* single Ti adatom on Ti(0001) under 3% biaxial compressive strain: RPBE (remark: the same calculation in r2SCAN+rVV10 missed its lab check on metal adatoms; the clean slab's structure differs between functionals) energy change on adsorbing an isolated atom on the surface (negative if bound) -4.300 eV
* a single C adatom on bare RuAl(110): rev-vdW-DF2 (remark: not checked against measurements) energy change on adsorbing an isolated atom on the surface (negative if bound) -7.532 eV
* Y/AlN(10-10) (single adatom, bare surface): rev-vdW-DF2 (remark: the same calculation in r2SCAN+rVV10 missed its lab check on metal adatoms) energy change on adsorbing an isolated atom on the surface (negative if bound) -4.293 eV
* Ga_1 on Pd(100): DFT-PBEsol (remark: the same calculation in r2SCAN+rVV10 missed its lab check on metal adatoms) energy change on adsorbing an isolated atom on the surface (negative if bound) -5.065 eV
* a single Ta adatom on Ru(10-10): r2SCAN+rVV10 (remark: this method missed its lab check on metal adatoms; the slab's magnetism may be an artefact) energy change on adsorbing an isolated atom on the surface (negative if bound) -8.289 eV
* a single Mg adatom on Cu(110): DFT-PBEsol (remark: the same calculation in r2SCAN+rVV10 missed its lab check on metal adatoms) energy change on adsorbing an isolated atom on the surface (negative if bound) -2.200 eV
* single Zn adatom on TiN(111) with 1 ML of F occupying the sites of the next N layer: RPBE (remark: the same calculation in r2SCAN+rVV10 missed its lab check on metal adatoms; an idealized termination) energy change on adsorbing an isolated atom on the surface (negative if bound) -0.023 eV
* Pb_1/α-Al2O3(0001) (adatom on the bare support): DFT-PBEsol (remark: the same calculation in r2SCAN+rVV10 missed its lab check on metal adatoms) energy change on adsorbing an isolated atom on the surface (negative if bound) -1.805 eV
* a single Ga adatom on monolayer 1T-SnS2: HSE06+D3(BJ)//r2SCAN+rVV10 (remark: the same calculation in r2SCAN+rVV10 missed its lab check on metal adatoms; the program warned about an electronic state; may depend on the cell and k-mesh) energy change on adsorbing an isolated atom on the surface (negative if bound) -2.299 eV
* single Ti adatom on monolayer h-BN under 3% of biaxial tension: HSE06+D3(BJ)//r2SCAN+rVV10 (remark: the same calculation in r2SCAN+rVV10 missed its lab check on metal adatoms) energy change on adsorbing an isolated atom on the surface (negative if bound) -0.807 eV
* single Co adatom on Al(111) with Ta in a quarter of its top layer: DFT-PBEsol (remark: the same calculation in r2SCAN+rVV10 missed its lab check on metal adatoms; a lower site may have been missed; the adatom is metastable, as it's lower once it enters or rearranges the surface; functionals disagree on its spin; the added element's arrangement is assumed) energy change on adsorbing an isolated atom on the surface (negative if bound) -4.437 eV
* Cl_1 on Fe(100): r2SCAN+rVV10 (remark: not checked against measurements) energy change on adsorbing an isolated atom on the surface (negative if bound) -4.228 eV
* a single Pt adatom on bare monoclinic HfO2(-111): HSE06+D3(BJ)//r2SCAN+rVV10 (remark: the same calculation in r2SCAN+rVV10 missed its lab check on metal adatoms; the adatom is metastable, as it's lower once it enters or rearranges the surface) energy change on adsorbing an isolated atom on the surface (negative if bound) -2.840 eV
* C_1 on Rh(111): RPBE (remark: not checked against measurements) energy change on adsorbing an isolated atom on the surface (negative if bound) -6.999 eV
* single Pt adatom on Pt(111) under 1.5% biaxial tensile strain: RPBE (remark: the same calculation in r2SCAN+rVV10 missed its lab check on metal adatoms; the program warned about an electronic state) energy change on adsorbing an isolated atom on the surface (negative if bound) -4.038 eV
* P/TaC(100) (single adatom, bare surface): r2SCAN+rVV10 (remark: not checked against measurements) energy change on adsorbing an isolated atom on the surface (negative if bound) -4.291 eV
* Ni/TiC(100) (single adatom, bare surface): RPBE (remark: the same calculation in r2SCAN+rVV10 missed its lab check on metal adatoms) energy change on adsorbing an isolated atom on the surface (negative if bound) -2.819 eV
* isolated Sb adatom on H-terminated Si(100)-(2×1) (one H per dimer atom): DFT-PBEsol (remark: not checked against measurements) energy change on adsorbing an isolated atom on the surface (negative if bound) -2.215 eV
* Ti/GaAs(110) (single adatom, bare surface): rev-vdW-DF2 (remark: the same calculation in r2SCAN+rVV10 missed its lab check on metal adatoms; the adatom is metastable, as it's lower once it enters or rearranges the surface; it lies within the top layers, so is no ordinary adatom; functionals disagree on its spin) energy change on adsorbing an isolated atom on the surface (negative if bound) -4.335 eV
* one adsorbed Ta atom on a (111)-oriented Ni substrate compressed by 1.5% along both in-plane directions: r2SCAN+rVV10 (remark: this method missed its lab check on metal adatoms) energy change on adsorbing an isolated atom on the surface (negative if bound) -6.436 eV
* Cl_1 on Hf(0001): r2SCAN+rVV10 (remark: not checked against measurements; the program warned about an electronic state; the slab's magnetism may be an artefact) energy change on adsorbing an isolated atom on the surface (negative if bound) -5.336 eV
* a single Pt adatom on bare Ge(100), with buckled dimers (p(2×2)): DFT-PBEsol (remark: the same calculation in r2SCAN+rVV10 missed its lab check on metal adatoms; the adatom is metastable, as it's lower once it enters or rearranges the surface) energy change on adsorbing an isolated atom on the surface (negative if bound) -5.475 eV
* isolated Ru adatom on Au(111) under 1.5% biaxial tensile strain: r2SCAN+rVV10 (remark: this method missed its lab check on metal adatoms) energy change on adsorbing an isolated atom on the surface (negative if bound) -3.397 eV
* a single Nb adatom on monolayer MoSe2: rev-vdW-DF2 (remark: the same calculation in r2SCAN+rVV10 missed its lab check on metal adatoms; a closer site of lower spin may have been missed) energy change on adsorbing an isolated atom on the surface (negative if bound) -2.450 eV
* Fe_1 on W(211): RPBE (remark: the same calculation in r2SCAN+rVV10 missed its lab check on metal adatoms) energy change on adsorbing an isolated atom on the surface (negative if bound) -4.318 eV
* isolated Fe adatom on a 1T-PtSe2 monolayer: r2SCAN+rVV10 (remark: this method missed its lab check on metal adatoms; may depend on the cell and k-mesh) energy change on adsorbing an isolated atom on the surface (negative if bound) -2.176 eV
* a single W adatom on Nb(110): RPBE (remark: the same calculation in r2SCAN+rVV10 missed its lab check on metal adatoms) energy change on adsorbing an isolated atom on the surface (negative if bound) -5.572 eV
* isolated Mo adatom on Ag(111) under 1.5% biaxial tensile strain: DFT-PBEsol (remark: the same calculation in r2SCAN+rVV10 missed its lab check on metal adatoms) energy change on adsorbing an isolated atom on the surface (negative if bound) -2.228 eV
* single Mg atom adsorbed on 4H-SiC(0001) whose top-layer Si atoms each carry one H: r2SCAN+rVV10 (remark: this method missed its lab check on metal adatoms) energy change on adsorbing an isolated atom on the surface (negative if bound) -0.102 eV
* single W adatom on Ta(110) with Bi in a quarter of its top layer: DFT-PBEsol (remark: the same calculation in r2SCAN+rVV10 missed its lab check on metal adatoms; the adatom is metastable, as it's lower once it enters or rearranges the surface; probably depends on the cell's size; the added element's arrangement is assumed) energy change on adsorbing an isolated atom on the surface (negative if bound) -6.378 eV
* H/anatase TiO2(101) (single adatom, bare surface): HSE06+D3(BJ)//r2SCAN+rVV10 (remark: not checked against measurements; the program warned about an electronic state) energy change on adsorbing an isolated atom on the surface (negative if bound) -2.016 eV